Computed values

* ScBO3 (R-3c), constrained to the AlBO3 lattice: PBEsol+U electron effective mass 1.05 m_e
* Ba2CaWO6 (I4/m): vdW-DF (remark: doubtful) electron effective mass 0.92 m_e
* BiAlPAs (P3m1): LAK electron effective mass 0.29 m_e
* GaS, 2D sheet: PBE electron effective mass 0.22 m_e
* Mg2SbCl (R3m): PBEsol electron effective mass 0.29 m_e
* ZrPtS4 (P2/m): LDA electron effective mass 0.45 m_e
* AgAsF4 (Cmmm): PBE electron effective mass 0.95 m_e
* SnO (Cmc21): rev-vdW-DF2 electron effective mass 0.30 m_e
* Sr3ZrHfTiO9 (Amm2), (100) plane strained biaxially by +1.5%: r²SCAN electron effective mass 0.85 m_e
* Sc3In2AlN6 (C2/m), +3% biaxial strain in the (001) plane, other dimensions held: LDA (remark: doubtful) electron effective mass 0.59 m_e
* Sn2ZrTiO6 (Fm-3m): PBE+U electron effective mass 0.25 m_e
* Pb2HfTiO6 (I4mm): PBEsol+U electron effective mass 0.29 m_e